PBEsol run on CsNaCdS2 in I-4m2, tetragonal finished: hole mass (harmonic mean over directions) = 0.683 m_e, shear modulus (Hill average) = 12.97 GPa, Young's modulus (Hill average) = 33.00 GPa, elastic constant C11 = 54.99 GPa, elastic constant C12 = 13.45 GPa
PBEsol run on NaAlSe2 in C2 finished: hole mass (harmonic mean over directions) = 1.562 m_e, shear modulus (Hill average) = 3.61 GPa, Young's modulus (Hill average) = 9.77 GPa, Poisson's ratio (Hill average) = 0.354, longitudinal speed of sound in a polycrystal = 2.605 km/s
PBEsol run on ordered Sc0.5In0.5N in I4_1/amd, tetragonal finished: hole mass (harmonic mean over directions) = 0.555 m_e, shear modulus (Hill average) = 114.2 GPa, Young's modulus (Hill average) = 286.5 GPa, elastic constant C11 = 310.3 GPa, elastic constant C12 = 124.4 GPa
PBEsol run on Ba4SbSe2Br in I4/mmm, tetragonal finished: hole mass (harmonic mean over directions) = 0.278 m_e, shear modulus (Hill average) = 18.92 GPa, Young's modulus (Hill average) = 47.66 GPa, elastic constant C11 = 82.65 GPa, elastic constant C12 = 9.63 GPa, elastic constant C13 = 9.79 GPa
r2SCAN run on ordered Rb0.5K0.5PF4 in C2, monoclinic (remark: doubtful) finished: hole mass (harmonic mean over directions) = 6.142 m_e
HISS+SOC run on CuHg2GaTe2SeS in P1 finished: hole mass (harmonic mean over directions) = 0.191 m_e, energy of mixing from CuHg2GaTe3S and CuHg2GaSe3S in the Cm structure = 3.202 meV/atom
optB86b-vdW run on CdLuAlSe3Te in P1 finished: hole mass (harmonic mean over directions) = 1.314 m_e
r2SCAN run on CaMg5Se6 in Cm (remark: doubtful) finished: hole mass (harmonic mean over directions) = 0.794 m_e
PBEsol run on Na2Pt2P2SO7 in Cm, monoclinic (remark: doubtful) finished: hole mass (harmonic mean over directions) = 3.654 m_e
r2SCAN run on Ti2CN4 in P-3m1, trigonal finished: hole mass (harmonic mean over directions) = 1.437 m_e
r2SCAN run on BaNiZnCl6 in P312 (remark: doubtful) finished: hole mass (harmonic mean over directions) = 3.254 m_e
r²SCAN+D3(BJ) run on Be4Se3O in Amm2, orthorhombic finished: hole mass (harmonic mean over directions) = 0.417 m_e
AM05 run on ordered NaSbS0.5TeSe0.5 in P1, triclinic finished: hole mass (harmonic mean over directions) = 0.170 m_e
GLLB-SC run on SrCd2F6 in P-31m, trigonal (remark: doubtful) finished: hole mass (harmonic mean over directions) = 4.869 m_e
r²SCAN+D3(BJ)-ATM run on Be3CdZn2Te6 in P3m1, trigonal finished: hole mass (harmonic mean over directions) = 0.405 m_e
PBEsol run on BaAsH in P2_1/m, monoclinic finished: hole mass (harmonic mean over directions) = 0.262 m_e, shear modulus (Hill average) = 17.92 GPa, Young's modulus (Hill average) = 45.40 GPa, Poisson's ratio (Hill average) = 0.267, longitudinal speed of sound in a polycrystal = 3.459 km/s